Simulation summary

Within r2SCAN, α-yttrium disilicate (uniaxial strain ∥ [001]: -1%) is found to have a maximum first-shell bond length around yttrium of 2.720 angstrom and an average Poisson strain of 0.274 %.
Co₂Mg₃Y₄ (P2/m, No. 10) (uniaxial strain ∥ [100]: +0.75%) was studied in r2SCAN, where its maximum first-shell bond length around yttrium equals 2.898 angstrom and its average Poisson strain equals -0.271 %.
SSb₃Y₄ (Pmm2, No. 25) (biaxial ε∥ = +1.5%, (100) plane) was studied in r2SCAN, where its maximum first-shell bond length around yttrium equals 3.158 angstrom and its out-of-plane strain ε⊥ for the (100) orientation equals -1.184 %.
Al₆ScY₂Zn₆ (Fmmm, No. 69) (uniaxial strain ∥ [001]: -1.2%) was studied in r2SCAN, where its maximum first-shell bond length around yttrium equals 3.415 angstrom and its average Poisson strain equals 0.245 %.
Within r2SCAN, Y6As5S (C2/m) (+2% biaxial strain in the (001) plane) is found to have a maximum first-shell bond length around yttrium of 2.927 angstrom and an out-of-plane strain ε⊥ for the (001) orientation of -1.460 %.
Within r2SCAN, LaY5Bi6 (C2/m) (-2.4% uniaxial strain along [100]) is found to have a maximum first-shell bond length around yttrium of 3.189 angstrom and an average Poisson strain of 0.706 %.
perovskite yttrium chromite (uniaxial strain ∥ [100]: -0.8%) was studied in r2SCAN (remark: not the ground state), where its maximum first-shell bond length around yttrium equals 2.665 angstrom and its average Poisson strain equals 0.271 %.